First-principles data

We ran DFT (PBE) on HP3-SiS2 ((001) in-plane biaxial strain of +1.6%) and found that its calculated min. direct gap is 3.364 eV.